GGA-PBE predicts that Al1 Ga1 N2 (P3m1) has an a-axis lattice constant of 3.172 Å, a length of lattice vector c of 5.143 Å, a crystal density of 4.623 g/cm3, an average nearest-neighbor distance of 1.922 Å and a minimum nearest-neighbour distance of 1.908 Å.